Calculated properties

ordered In<sub>0.25</sub>Ga<sub>0.75</sub>S [No. 156] by rev-vdW-DF2 → calculated smallest direct gap 1.108 eV
tetragonal barium metatitanate [No. 99], +3.6% [110]/[001] shear strain by GW (G0W0 from PBE) (remark: doubtful: the cells may differ in a second way, such as a distortion that only some of them made, so their differences needn't come from the stated change) → calculated smallest direct gap 4.125 eV [measured: unstrained BaTiO3 (tetragonal, P4mm): smallest direct gap = 3.13 eV (single crystal, 298 K, from k^2 extrapolation, optical absorption edge)]
ZrSi<sub>3</sub>O<sub>8</sub> [No. 10] by DFT (PBE) → calculated smallest direct gap 1.313 eV
Ca<sub>2</sub>TiGeN<sub>4</sub> [No. 82], biaxial ε<sub>∥</sub> = -1%, (001) plane by DFT (PBE) → calculated smallest direct gap 2.761 eV